amorphous In-Ga-Zn oxide (In:Ga:Zn = 10:1:1), In atom (bonded to 6 O; 2.56 Å from the defect) at interstitial H (charge -1; as a hydroxyl; nearest metals In at 2.6 Å, Zn at 2.6 Å, In at 2.7 Å, In at 2.8 Å and Zn at 2.9 Å); HSE06 on r2SCAN geometries (remark: such values missed their lab check, which had only other elements; a learned potential made the glass; it may ionize in a larger cell; metals trap two of the electrons, and in HSE06 such forms are almost never as stable as charge +1); ¹¹⁵In C_Q: 147 MHz